Computed values

Sb solute at the Σ13 (431)/[-111] symmetrical tilt grain boundary of bcc Mo (substituting for Mo 2.3 Å from the boundary plane, one solute atom per 1.01 nm²) was studied in r2SCAN (remark: this method missed its lab check), where its segregation energy relative to a substitutional site in bulk Mo (negative = favorable segregation) equals -0.38 eV.